Simulation summary

[r2SCAN meta-GGA] Ga0.364Al0.636As [F-43m], random solid solution: atomic volume = 22.8 Å^3/atom
[r2SCAN meta-GGA] titanium tin oxide (TiSnO4) [Cmmm]: atomic volume = 11.2 Å^3/atom
[r2SCAN meta-GGA] Sc5Ge0.75Ga2.25 [P63/mcm], random solid solution: atomic volume = 20.7 Å^3/atom
[r2SCAN meta-GGA] Ga1.75Al0.25Se3 [Cc], random solid solution: atomic volume = 25.2 Å^3/atom